Computed values

Crystal & Space group & Case & Method & Result \\
\hline
PtNi$_{7}$Ba$_{4}$P$_{12}$ & P-1 & - & GGA-PBEsol & formation energy -0.76 eV per atom \\
Rb3KCu2P2 & Pm & neutral Rb vacancy defect (VRb) (site 3 of 3), 32-atom supercell & r2SCAN+rVV10 & largest spin moment on one atom 0.058 μB \\
MnTiO$_{4}$ & I-4m2 & (100) surface plane, 7.4 Å slab & HSE06 & ionization energy 7.85 eV \\
Mo$_{3}$TaCN & Imm2 & - & r²SCAN & formation energy -0.37 eV per atom \\